1. wurtzite ZnO in P63mc, Ag on Zn's site next to Li on Zn's site, charge -1, spin 1/2, about Cs symmetry, nucleus: Li with 4 O at 1.92 to 2.09 Å, part of the defect, 2.87 Å from the atom with the most spin: DD-PBE0 on HSE06 geometries isotropic ⁷Li hyperfine coupling a -1.21 MHz, axial ⁷Li hyperfine coupling b (A∥ = a + 2b) 1.04 MHz, quadrupole coupling eQVzz/h of ⁷Li -0.10 MHz, net spin on the atom (in its Voronoi cell) 0.002 electrons